First-principles data

Compound, Space group, Case, Theory, Result
barium zirconium titanium oxide Ba2ZrTiO6, "Pmm2, #25", -, DFT (PBE), distance from Ti to its farthest first-shell neighbor 2.077 Å
ordered Zr0.5Ti0.5Si, "Pmc21, #26", -1% uniaxial strain parallel to [001], DFT (r2SCAN), distance from Ti to its farthest first-shell neighbor 2.799 Å; average strain perpendicular to the loading direction 0.271 %
TiO2-II, -, -1% uniaxial strain parallel to [001], DFT (PBEsol), distance from Ti to its farthest first-shell neighbor 2.092 Å; average strain perpendicular to the loading direction 0.336 %
ordered TiS1.75Te0.25, "Pm, #6", (001) plane strained biaxially by -2%, PBE+D3(BJ), distance from Ti to its farthest first-shell neighbor 2.438 Å; strain along the (001) plane normal 1.483 %
ordered Zr0.2Ti0.8N, "C2/m, #12", -1% uniaxial strain parallel to [010], DFT (PBEsol), distance from Ti to its farthest first-shell neighbor 2.208 Å; average strain perpendicular to the loading direction 0.250 %
titanium tungsten oxide TiWO5, "Pmm2, #25", +0.8% uniaxial strain parallel to [010], DFT (r2SCAN), distance from Ti to its farthest first-shell neighbor 1.808 Å; average strain perpendicular to the loading direction -0.180 %
calcium titanium chloride CaTiCl5, "C2/c, #15", +1.5% uniaxial strain parallel to [001], DFT (PBEsol), distance from Ti to its farthest first-shell neighbor 2.439 Å; average strain perpendicular to the loading direction -0.390 %
TiSi2O6, "C222, #21", (001) plane strained biaxially by +1.5%, DFT (PBEsol), distance from Ti to its farthest first-shell neighbor 1.805 Å; strain along the (001) plane normal -1.890 %